DFT results

bare TiN(100), ordered monolayer of the phosphonic acid C12H24F3O3P (R-PO(OH)2 → RPO3H* + ½ H2, R = 12,12,12-trifluorododecyl) | r2SCAN+rVV10 on rev-vdW-DF2 geometries (remark: this kind of calculation missed its lab check) | packing density with the lowest energy per molecule (out of 3.2, 3.74 and 4.48) 4.48 molecules/nm²
clean θ-TaN(0001) slab terminated in Ta, ordered monolayer of the thiol C12H26S (R-SH → RS* + ½ H2, R = dodecyl) | rev-vdW-DF2 (remark: this kind of calculation missed its lab check) | packing density with the lowest energy per molecule (out of 3.84, 4.48 and 5.38) 4.48 molecules/nm²